We ran r2SCAN+rVV10 on K3VS4 [Pnma] (at 300 K) and found that its third-order force as a percentage of the second-order force for classical thermal displacements is 20, its Γ_4ph as a percentage of Γ_total for heat-carrying phonons is 24 and its wave-like tunneling share of κL in percent is 48.
We ran r2SCAN+U+rVV10 and HSE06 on Ti₂CsCl₇ [P2/c] and found that its ωLO,max is 427 cm⁻¹.